Computed values

Calculations on solid Co2Sn2(Me)6(C2)(CO)6 (C2 has SMILES [C-]#[C-]) (molecular solid, space group: P-1, formula units per primitive cell: 2) with rev-vdW-DF2 yield a mean r(Co–C) of 1.869 Å, a mean r(Sn–C) of 2.161 Å, a mean bridged Co-Co distance of 2.488 Å, a closest approach of oxygen and hydrogen atoms in different molecules of 2.50 Å, a closest approach of carbon and hydrogen atoms in different molecules of 2.85 Å and a closest approach of oxygen and carbon atoms in different molecules of 3.28 Å.